Calculated properties

r²SCAN gives H at the Σ9 (114)[1-10] symmetric tilt grain boundary in bcc Mo (1.19 solute atoms per nm²) (remark: this method missed its lab check) an impurity segregation energy at its preferred segregation site, relative to its preferred site in bulk molybdenum (negative if bound) of -0.89 eV.